DFT results

[DFT-r2SCAN] Ca₅Pb₃ [No. 193]: interband imaginary permittivity ε″ at 3 eV = 9.9, interband imaginary permittivity ε″ at 5 eV = 6.1
[DFT-r2SCAN] Ca₂Ge₃Ir₄Sc [No. 115]: Sc quadrupolar coupling constant CQ (absolute value) = 5.36 MHz, highest Sc NQR frequency = 1.15 MHz
[DFT-r2SCAN] Hf₂Pt [No. 139]: CIE 1976 lightness = 80, CIE 1976 a* coordinate = 1, CIELAB yellow-blue coordinate b* = 4, metric chroma C*ab = 5
[DFT-r2SCAN] CoSi₂U [No. 63]: average Bader volume per U atom = 19.9 Å^3, average Bader volume per Co atom = 13.8 Å^3, average Bader volume per Si atom = 15.3 Å^3
[DFT-r2SCAN] Al₃HfZr₅ [No. 193]: ρλ product along the least favorable axis = 18.7 ×10⁻¹⁶ Ω m²
[r2SCAN+U] BaCoO₇P₂ [No. 2]: site-averaged Co spin moment (incl. induced contributions) = 3 Bohr magnetons
[r2SCAN with spin–orbit coupling] hilgardite-1A (Ca₂B₅O₉Cl·H₂O) [No. 1]: spin splitting of the valence band = 1 meV, conduction-band spin splitting = 0.00 meV
[DFT-r2SCAN] CuMg₄Pd₂ [No. 166]: DOS at EF = 0.37 per eV per atom
[DFT-r2SCAN] AlPt₂SiY [No. 129]: modulus of elasticity in shear = 36.0 GPa, Young's modulus (Y) = 100 GPa, negative ratio of transverse to axial strain = 0.39, calculated density = 10 g/cc, bulk modulus of elasticity = 152 GPa, elastic anisotropy index Aᵁ = 2.9
[r2SCAN+rVV10] Sb₃SrZn₃ [No. 148]: modulus of elasticity in shear = 13.9 GPa, Young's modulus (Y) = 37.0 GPa, negative ratio of transverse to axial strain = 0.34, calculated density = 5.60 g/cc, bulk modulus of elasticity = 37.0 GPa, elastic anisotropy index Aᵁ = 1.4
[DFT-r2SCAN] PtSr₂Zn₂ [No. 12]: elastic modulus c44 = 18.9 GPa, elastic modulus c55 = 18.1 GPa, elastic modulus c66 = 18.0 GPa, elastic modulus c15 = -4.4 GPa, elastic modulus c25 = -3.8 GPa, elastic modulus c35 = -7.6 GPa
[DFT-r2SCAN] CaScZn₄ [No. 47]: electric field gradient Vzz at Ca = 0.51 ×10²¹ V/m², EFG asymmetry parameter η at the Ca site = 0.69, Ca quadrupolar coupling constant CQ (absolute value) = 0.504 MHz, highest Ca NQR frequency = 0.103 MHz, electric field gradient Vzz at Sc = -1.77 ×10²¹ V/m², EFG asymmetry parameter η at the Sc site = 0.25